Calculated properties

Task: estimate the r2SCAN+rVV10 shifted to the HSE06 gap result for C14H12O2 (space group #2).
Answer: threshold energy for direct absorption of 1 per micrometer 3.67 eV, calculated absorption threshold measured from the band-gap energy 0.10 eV, threshold energy for direct absorption of 10 per micrometer 4.39 eV, direct-transition absorption coefficient α(589 nm) 0.00 per μm and ideal solar conversion efficiency of a 0.5 micron thick PV cell without phonon-assisted absorption 0.6 %

Q: What does r²SCAN give for Cs2S5O16 (space group #4)?
A: The number of electrons in occupied 5p states per Cs atom is 6.0, the Cs 5p-band center vs. VBM (occupied states) is -5.06 eV, the number of electrons in occupied 3p states per S atom is 1.4, the S 3p-band center vs. VBM (occupied states) is -6.07 eV, the number of electrons in occupied 2p states per O atom is 4.7 and the O 2p-band center vs. VBM (occupied states) is -2.94 eV.